LiCoO2 (P63mc): theory against experiment

Lattice constant a
- expt.: 2.806 Å (O2)
- calculated, GGA-PBE: 2.836 Å

Lattice constant c
- expt.: 9.52 Å (O2)
- calculated, GGA-PBE: 9.508 Å